Calculated properties

Formula; Functional; Remark; Energy of a form that breaks surface bonds, relative to the lowest intact form [eV]
3-atom Ir cluster on TiN(111) terminated by a complete NH layer at the positions of the next N layer; r2SCAN+rVV10; "an idealized termination; this method missed its lab check; reactions weren't searched for, so a lower one may exist"; -4.00
clean GaAs(110) surface with an adsorbed Nb_4 cluster; r2SCAN+rVV10; "this method missed its lab check; reactions weren't searched for, so a lower one may exist"; -2.38